{"compound": "Cl-terminated Si(001)-(2×1) stepped surface whose SB step edges are rebonded", "system": "reaction Si2H6(g) + Cl* → SiH3* + SiH3Cl(g) (exchange with a surface group; the two bonds swap partners) at a surface Si atom that is rebonded to a step, slab model with a 4.73 nm² lateral cell", "method": "RPBE//r2SCAN+rVV10", "remark": "not checked against measurements; includes a rearrangement after desorption; other bonds change too; the product isn't quite the equation's", "energy cost of desorbing the gaseous product from the surface [eV]": -2.67}
{"compound": "α-cristobalite SiO2(101) with a surface fluorine density of 4.9 nm⁻²", "system": "etch step (*O)3SiF + HF(g) + H2O(g) → (*O)2SiF2 + *OH + H2O(g) (HF breaking the Si-O back bond, with H2O as the proton's relay), simulation box with 1.63 nm² in-plane area", "method": "RPBE//r2SCAN+rVV10", "remark": "not checked against measurements; a better way to the gas may need less", "energy required to desorb the volatile reaction product [eV]": 0.26}
{"compound": "β-Si3N4(0001) with 6.0 NH2 and 6.0 NH per nm²", "system": "reaction N-H* + Mo(NtBu)2(NMe2)2 → N-Mo(NtBu)2(NMe2)* + HNMe2 (first ligand exchange), 1.50 nm² cell", "method": "rev-vdW-DF2//r2SCAN+rVV10", "remark": "not checked against measurements; includes a rearrangement after desorption", "energy cost of desorbing the gaseous product from the surface [eV]": -0.27}